First-principles data

Crystal	Space group	Method	Onset of direct absorption at 1 per μm [eV]	Theoretical onset above band gap [eV]	Onset of direct absorption at 10 per μm [eV]	Direct absorption at 589 nm [per μm]	Efficiency of an ideal solar cell 0.5 μm thick by direct absorption [%]
monoclinic HNO3	P21/c	r²SCAN+rVV10 shifted to the HSE06 gap	6.14	0.19	6.50	0.00	0.0